{"compound": "α-AlF₃(01-12), 5c site", "system": "ligand transfer F* + SiHCl(CH3)2 → Cl* + SiHF(CH3)2, which hands Cl to a top Al atom (originally bonded to 5 F), 1.92 nm² surface cell", "method": "ωB97M-V//r²SCAN+rVV10", "remark": "r2SCAN+rVV10 missed its lab check on barriers; the ligand ends on another atom", "largest cumulative energy rise from any state to a later one on the reaction and desorption pathway [eV]": 1.03}
{"compound": "Ru(0001) whose terrace holds 1.0 F atoms per nm²", "system": "etch step *RuO2 + *F → RuO2F(g) (the Ru is an adatom, and takes F from the terrace), 1.01 nm² surface cell", "method": "rev-vdW-DF2//r²SCAN+rVV10", "remark": "not checked against measurements; a higher saddle may lie on the way; the open-shell product is less sure", "largest cumulative energy rise from any state to a later one on the reaction and desorption pathway [eV]": 4.65}
{"compound": "(10-10) face of AlN with one F adsorbed on each topmost Al site and one H on each topmost N site", "system": "etch step *AlF + *NH + HF(g) + HF(g) → *AlF-F + *NH-H + HF(g) (HF splitting its H-F bond over AlF and NH, with a second HF as the proton's relay), 0.93 nm² surface cell", "method": "r²SCAN+rVV10", "remark": "not checked against measurements; a better way to the gas may need less", "max(E_later − E_earlier) over all pairs of states on the reaction pathway, desorption included [eV]": 2.30}
{"compound": "hydroxylated monoclinic HfO₂(001) with a bridging OH coverage of 7.6 per nm²", "system": "etch step *Hf + *OH + HCl(g) + H2O(g) → *Hf-Cl + H2O(g) + H2O(g) (HCl turning OH into H2O, with H2O as the proton's relay), 1.06 nm² surface cell", "method": "RPBE//r²SCAN+rVV10", "remark": "not checked against measurements; a better way to the gas may need less; no saddle was found", "largest cumulative energy rise from any state to a later one on the reaction and desorption pathway [eV]": 0.63}
{"compound": "α-cristobalite SiO2(101) with 4.9 single silanols per nm²", "system": "reaction O-Mo(NtBu)2(NMe2)* + H → O-Mo(NtBu)2(NMeCH2)* + H2 (hydrogen abstraction by a radical; following O-H* + Mo(NtBu)2(NMe2)2 → O-Mo(NtBu)2(NMe2)* + HNMe2; the grafted Mo is bonded to one O of the surface), 1.63 nm² cell", "method": "rev-vdW-DF2//r²SCAN+rVV10", "remark": "not checked against measurements; no saddle was found", "max(Ej − Ei) over all states i and later states j of the reaction path, including the desorbed state [eV]": 0.05}
{"compound": "Cl-passivated Si(001)-2×1", "system": "reaction AsH3(g) + Cl* → AsH2* + HCl(g) (exchange with a surface group; the two bonds swap partners) at a surface Ge atom next to Si, 2.36 nm² supercell", "method": "r²SCAN+rVV10", "remark": "not checked against measurements; includes a rearrangement after desorption", "overall barrier Eb (biggest climb from any state to a downstream state, up to and including desorption) [eV]": 0.82}
{"compound": "Co(0001) with 4.8 Br per nm² on its terrace", "system": "etch step *CoBr + *Br → CoBr2(g) (the Co is an adatom, and takes Br from the terrace), 0.84 nm² cell", "method": "rev-vdW-DF2//r²SCAN+rVV10", "remark": "not checked against measurements; the open-shell product is less sure", "largest cumulative energy rise from any state to a later one on the reaction and desorption pathway [eV]": 3.07}
{"compound": "migration of the F atom deeper into Mo at its (110) surface", "system": "1.8 F atoms/nm², from its most stable site on the surface to that 2.15 to 4.3 Å deep", "method": "RPBE on rescaled rev-vdW-DF2 geometries", "remark": "not checked against measurements", "energy barrier for the entire pathway, neglecting zero-point vibrational energy [eV]": 6.24}
{"compound": "boron outdiffusion at the tantalum (110) surface", "system": "1.6 B atoms/nm², from the most stable subsurface site within 2.15 Å of the surface to the most stable surface site", "method": "BEEF-vdW on rescaled rev-vdW-DF2 geometries", "remark": "not checked against measurements", "energy barrier for the entire pathway, neglecting zero-point vibrational energy [eV]": 1.07}
{"compound": "inward migration of O at the C54-TiSi₂(111) surface with Si termination", "system": "axes a < b < c, 1.5 O atoms/nm², from its most stable site up to 2.15 Å deep to that 2.15 to 4.3 Å deep", "method": "BEEF-vdW on rescaled rev-vdW-DF2 geometries", "remark": "not checked against measurements; the clean surface is partly reconstructed", "energy barrier for the entire pathway, neglecting zero-point vibrational energy [eV]": 0.60}
{"compound": "inward diffusion of H at the stepped Ir(211) surface", "system": "1.4 H atoms/nm², from its most stable site up to 2.15 Å deep to that 2.15 to 4.3 Å deep", "method": "BEEF-vdW on rescaled rev-vdW-DF2 geometries", "energy barrier for the entire pathway, neglecting zero-point vibrational energy [eV]": 0.57}
{"compound": "chlorine-terminated Si(110) surface", "system": "reaction GeH4(g) + Cl* → GeH3* + HCl(g) (exchange with a surface group; the two bonds swap partners) at a surface Si atom, 1.25 nm² surface cell", "method": "ωB97M-V//r²SCAN+rVV10", "remark": "not checked against measurements; includes a rearrangement after desorption; includes the strain of a crowded layer", "max(Ej − Ei) over all states i and later states j of the reaction path, including the desorbed state [eV]": 3.70}
{"compound": "inward diffusion of O at the Rh(111) surface", "system": "1.8 O atoms/nm², from its most stable site on the surface to that up to 2.15 Å deep", "method": "rev-vdW-DF2", "energy barrier for the entire pathway, neglecting zero-point vibrational energy [eV]": 3.38, "ZPE-corrected barrier minus uncorrected barrier [eV]": -0.01, "frequency prefactor evaluated at 300 °C [s⁻¹]": 5.7e+12}
{"compound": "F-covered RuAl(110) (4.0 F/nm² on the terrace)", "system": "etch step *AlF + *F → AlF2(g) (the Al is an adatom, and takes F from the terrace), 1.00 nm² surface cell", "method": "r²SCAN+rVV10", "remark": "not checked against measurements; a higher saddle may lie on the way; its electronic state is in doubt; r2SCAN+rVV10's magnetism here may be an artefact; the open-shell product is less sure", "largest cumulative energy rise from any state to a later one on the reaction and desorption pathway [eV]": 3.44}
{"compound": "outward diffusive transport of H at the mixed Ni–Si termination of NiSi(010)", "system": "axes b < a < c, 1.7 H atoms/nm², from its most stable site 2.15 to 4.3 Å deep to that up to 2.15 Å deep", "method": "rev-vdW-DF2", "remark": "not checked against measurements", "energy barrier for the entire pathway, neglecting zero-point vibrational energy [eV]": 0.16, "ZPE-corrected barrier minus uncorrected barrier [eV]": 0, "frequency prefactor evaluated at 300 °C [s⁻¹]": 1e+13}
{"compound": "outward diffusion of F at the Si-terminated CoSi2(111) surface", "system": "2.0 F atoms/nm², from its most stable site 2.58 to 5.16 Å deep to that up to 2.58 Å deep", "method": "BEEF-vdW on rescaled rev-vdW-DF2 geometries", "remark": "not checked against measurements; the thin clean slab is slightly more stable with its upper planes slid", "energy barrier for the entire pathway, neglecting zero-point vibrational energy [eV]": 0.44}